Simulation summary

compound	space group	theory	incompressibility [GPa]
tetragonal MgHfGa₂	P4/mmm, #123	r2SCAN	95
orthorhombic LaYTe₆	Amm2, #38	r²SCAN+rVV10	44
tetragonal Ni₉Al₂Sb	P4/mmm, #123	r2SCAN	197
triclinic NiRe₂O₈·4H₂O	P1̄, #2	r²SCAN+U+rVV10	23
Ag(O2)F	Cmcm	r²SCAN+rVV10	17
monoclinic Hf₄GeSb₇	Pm, #6	r2SCAN	96
tetragonal ordered Mg₀.₂Cd₀.₈O	I4/mmm, #139	r2SCAN	150
orthorhombic La₂FeSbO₇	Imma, #74	r²SCAN+U	171